crystal & space group & system & functional & a [angstrom] & cell length b [angstrom] & lattice constant c [angstrom] & density [g/cc] & average nearest-neighbor distance [angstrom] & shortest center-to-vertex distance in the Te coordination polyhedron [angstrom] \\
\hline
monoclinic ordered WS$_{1.75}$Te$_{0.25}$ & #8 & uniaxial strain ε = -0.8% along [100] & PBE+D3(BJ) & 10.97 & 6.393 & 6.545 & 8.191 & 2.429 & 2.704 \\